compound; symmetry; case; functional; E_ord (MLIP-CE) [meV per atom]
HfSnO4; Cmmm, #65; pair: Hf Sn; PET-MAD, in a cluster expansion on structures that the potential relaxed and DFT didn't; 5
Ba2MgAg3Bi4; P-4m2; pair: Ag Mg; PET-MAD, in a cluster expansion on structures that the potential relaxed and DFT didn't; 17